DFT results

FeMnNiPt$_3$ in P4mm, pressure: 2 GPa | PBEsol+DMFT (remark: not the ground state) | maximum PM-phase persistent d-shell moment: 3.665 μ_B | max. instantaneous d moment: 3.815 μ_B
Fe8Au in Immm, no spin | HSE03 (remark: doubtful: it includes the strain energy of another functional's geometry) | energy relative to the ferromagnetically initialized state: 2007 meV per Fe atom
hafnium oxide (HfO$_2$) in Pbcn, ε_[001] = +1.5%, uniaxial | evGW@r2SCAN | calculated smallest direct gap: 7.318 eV [measured: unstrained HfO2 (phase not stated): smallest direct gap 5.9 eV]
Pb$_3$STe$_4$Zn$_2$ in R3m | PET-MAD-S 1.6 (machine-learned potential) | average volume per atom: 30.6 Å3/atom
KRb3Li4Te4 in I4mm, -1.5% biaxial strain in the (001) plane, other dimensions held | HISS (remark: doubtful) | directional harmonic mean hole mass ⟨1/m$_h$*⟩⁻¹: 0.762 m0
tricobalt nitride (Co$_3$N) in P6$_3$22, (10$\bar{1}$0)-plane biaxial strain: -1.6% | PBEsol+DMFT | calculated bandgap: 0.00 eV
SrCo2NiF8 in P2/m | DFT-PBEsol (remark: not the ground state) | VRH shear modulus G: 26.97 GPa | VRH Young's modulus: 71.34 GPa | largest atomic spin magnetic moment: 2.635 μ_B | ν$_{VRH}$: 0.322 | v$_L$ (polycrystal): 4.800 km/s | polycrystalline transverse sound velocity: 2.458 km/s
MnGe2O5 in P-1, on the lattice of HgGe2O5 | hybrid DFT (HSE06) | calculated bandgap: 2.90 eV